DFT (PBEsol) run on Zn7S3Te4 (space group Imm2), +1.5% shear strain between [001] and [100] (remark: without LO-TO splitting) finished: highest-frequency Γ mode without LO–TO splitting = 322 cm^-1
r2SCAN+D3(BJ) run on K2ScInO4 (space group No. 10) (remark: without LO-TO splitting) finished: highest-frequency Γ mode without LO–TO splitting = 530 cm^-1
DFT (PBEsol) run on ordered Sn0.1Si0.3Ge0.6 (space group No. 8), under an applied pressure of 2 GPa (remark: without LO-TO splitting) finished: highest-frequency Γ mode without LO–TO splitting = 405 cm^-1
DFT (r2SCAN) run on LiAgPb2I6 (space group No. 146), under an applied pressure of 8 GPa (remark: without LO-TO splitting) finished: highest-frequency Γ mode without LO–TO splitting = 321 cm^-1